Mn3Se2S in R-3m; r2SCAN+rVV10; net moment: 0.00 μB per atom
Mg5Te4S in I-4m2; r2SCAN+rVV10; energy of formation: -1.12 eV per atom